Relaxed structures from a DFT study of Al(N(CH3)2)3 adsorbed on Al-terminated RuAl(100) precovered with 6.2 CO per nm²

They can include metastable forms and reference structures, such as a clean host or a free molecule. Learned potentials proposed many of the starting structures, and made any amorphous part.

A slab (Al73C16H18N3O10Ru54), relaxed in rev-vdW-DF2 with the first 72 atoms held:
174
Lattice="12.6974 0 0 0 12.6974 0 0 0 32.5" pbc="T T F"
Al 0 0 6
Al 4.233 0 6
Al 8.465 0 6
Al 2.116 2.116 6
Al 6.349 2.116 6
Al 10.581 2.116 6
Al 0 4.233 6
Al 4.233 4.233 6
Al 8.465 4.233 6
Al 2.116 6.349 6
Al 6.349 6.349 6
Al 10.581 6.349 6
Al 0 8.465 6
Al 4.233 8.465 6
Al 8.465 8.465 6
Al 2.116 10.581 6
Al 6.349 10.581 6
Al 10.581 10.581 6
Ru 2.116 0 7.496
Ru 6.349 0 7.496
Ru 10.581 0 7.496
Ru 0 2.116 7.496
Ru 4.233 2.116 7.496
Ru 8.465 2.116 7.496
Ru 2.116 4.233 7.496
Ru 6.349 4.233 7.496
Ru 10.581 4.233 7.496
Ru 0 6.349 7.496
Ru 4.233 6.349 7.496
Ru 8.465 6.349 7.496
Ru 2.116 8.465 7.496
Ru 6.349 8.465 7.496
Ru 10.581 8.465 7.496
Ru 0 10.581 7.496
Ru 4.233 10.581 7.496
Ru 8.465 10.581 7.496
Al 0 0 8.993
Al 4.233 0 8.993
Al 8.465 0 8.993
Al 2.116 2.116 8.993
Al 6.349 2.116 8.993
Al 10.581 2.116 8.993
Al 0 4.233 8.993
Al 4.233 4.233 8.993
Al 8.465 4.233 8.993
Al 2.116 6.349 8.993
Al 6.349 6.349 8.993
Al 10.581 6.349 8.993
Al 0 8.465 8.993
Al 4.233 8.465 8.993
Al 8.465 8.465 8.993
Al 2.116 10.581 8.993
Al 6.349 10.581 8.993
Al 10.581 10.581 8.993
Ru 2.116 0 10.489
Ru 6.349 0 10.489
Ru 10.581 0 10.489
Ru 0 2.116 10.489
Ru 4.233 2.116 10.489
Ru 8.465 2.116 10.489
Ru 2.116 4.233 10.489
Ru 6.349 4.233 10.489
Ru 10.581 4.233 10.489
Ru 0 6.349 10.489
Ru 4.233 6.349 10.489
Ru 8.465 6.349 10.489
Ru 2.116 8.465 10.489
Ru 6.349 8.465 10.489
Ru 10.581 8.465 10.489
Ru 0 10.581 10.489
Ru 4.233 10.581 10.489
Ru 8.465 10.581 10.489
Al 0.001 0 11.951
Al 4.231 0.001 11.953
Al 8.465 0 11.96
Al 2.119 2.118 11.967
Al 6.352 2.116 11.968
Al 10.576 2.119 11.971
Al 4.238 4.234 11.958
Al 8.463 4.235 11.964
Al 12.691 4.23 11.954
Al 2.121 6.348 11.962
Al 6.349 6.349 11.969
Al 10.583 6.349 11.967
Al 4.239 8.463 11.957
Al 8.464 8.462 11.964
Al 12.691 8.467 11.954
Al 2.118 10.579 11.967
Al 6.353 10.582 11.967
Al 10.576 10.578 11.971
Ru 2.116 0 13.516
Ru 6.348 0 13.492
Ru 10.581 0 13.501
Ru 0.003 2.116 13.503
Ru 4.228 2.117 13.519
Ru 8.465 2.137 13.537
Ru 2.117 4.232 13.527
Ru 6.364 4.213 13.519
Ru 10.562 4.23 13.523
Ru 0.01 6.348 13.48
Ru 4.214 6.348 13.522
Ru 8.487 6.349 13.51
Ru 2.117 8.465 13.523
Ru 6.364 8.484 13.518
Ru 10.561 8.467 13.524
Ru 0.003 10.581 13.507
Ru 4.229 10.581 13.515
Ru 8.465 10.561 13.538
Al 4.24 -0.001 14.768
Al 8.463 0 14.755
Al 12.69 0 14.766
Al 4.245 4.231 14.772
Al 12.683 4.238 14.758
Al 6.364 6.349 14.756
Al 4.245 8.467 14.769
Al 12.683 8.458 14.757
Al 2.112 2.115 14.855
Al 6.347 2.102 14.867
Al 10.587 2.111 14.857
Al 8.46 4.252 14.884
Al 2.102 6.349 14.865
Al 10.597 6.348 14.858
Al 8.46 8.446 14.885
Al 2.112 10.583 14.854
Al 6.347 10.595 14.864
Al 10.587 10.586 14.858
C 6.286 1.928 16.881
C 2.008 2.01 16.875
C 10.738 2.044 16.875
C 8.426 4.381 16.896
C 10.923 6.349 16.851
C 1.883 6.371 16.874
C 8.38 8.297 16.897
C 2.088 10.624 16.879
C 10.688 10.648 16.879
C 6.27 10.79 16.875
O 6.277 1.841 18.031
O 1.932 1.926 18.022
O 10.812 2.03 18.025
O 8.435 4.431 18.049
O 11.069 6.346 17.996
O 1.728 6.389 18.016
O 8.351 8.232 18.048
O 2.067 10.652 18.03
O 10.727 10.659 18.03
O 6.254 10.892 18.023
H 5.668 5.796 19.692
H 2.333 3.738 20.241
H 5.139 4.196 20.294
H 6.854 4.671 20.403
C 5.814 5.042 20.497
H 2.891 5.415 20.509
C 2.315 4.59 20.953
H 1.26 4.923 21.029
H 6.366 7.517 21.36
N 5.565 5.603 21.812
H 7.524 6.389 22.108
C 6.46 6.705 22.11
H 2.076 2.246 22.265
N 2.853 4.224 22.251
C 2.084 3.167 22.882
Al 4.325 4.971 22.94
H 1.026 3.463 23.033
H 6.237 7.137 23.096
H 2.505 2.906 23.864
H 6.67 5.099 24.588
N 4.563 5.085 24.706
H 2.504 5.085 25.173
C 5.868 5.145 25.339
C 3.482 5.117 25.675
H 6.001 6.079 25.922
H 6.018 4.301 26.042
H 3.515 6.038 26.29
H 3.533 4.259 26.376
